We ran LAK on BaTa2O6 (barium metatantalate) [P4/mmm, no. 123] (remark: doubtful: it includes the strain energy of another functional's geometry) and found that its energy of formation is -3.3 eV/atom.
We ran PBEsol on LuInC3N6 [R3, no. 146] and found that its volume is 15 Å³/atom.
We ran SevenNet-0 (machine-learned potential) on Pd2AgAu [P2/m, no. 10] and found that its energy of formation is -0.1 eV/atom.
We ran MACE-MPA-0 (machine-learned potential) on RuPdZn2 [Fm-3m, no. 225] and found that its lowest optical phonon at the zone centre (negative if imaginary) is 137.0 cm⁻¹.
We ran GAM on BaLa [P-6m2, no. 187] (remark: doubtful) and found that its mean Fermi velocity is 1.191 10⁵ m/s.
We ran HISS+SOC on LaW2SiGeC [P4mm, no. 99] and found that its volume is 16 Å³/atom.
We ran SG4 on Ba8P4SO [C2/m] (remark: doubtful) and found that its hole mass (harmonic mean over directions) is 0.665 m_e.
We ran LDA on NaBC [P6_3/mmc, no. 194] (-1.5% biaxial strain parallel to (0001)) and found that its lowest optical phonon at the zone centre (negative if imaginary) is 163.5 cm⁻¹.
We ran PBEsol on KCaYF6 [P-6, no. 174] and found that its lowest optical phonon at the zone centre (negative if imaginary) is 61.90 cm⁻¹, its mean electronic relative permittivity is 2.471, its long-wavelength refractive index (mean over directions) is 1.572 and its birefringence (extraordinary less ordinary index) is 0.027.
When Al2SiS [I-42d] is calculated with TASK, the hole mass (harmonic mean over directions) is 0.602 m_e.
When YZnAs [P-6m2, no. 187] is calculated with HSE06, the density of states within about 0.2 eV of the Fermi level is 0.118 states/eV per atom.
When Ta2NbC3 [Immm] is calculated with r2SCAN, the density of states within about 0.2 eV of the Fermi level is 0.302 states/eV per atom, the Drude plasma energy (mean over directions) is 7.520 eV and the resistivity times mean free path, ρλ (mean over directions) is 7.955 10⁻¹⁶ Ω m².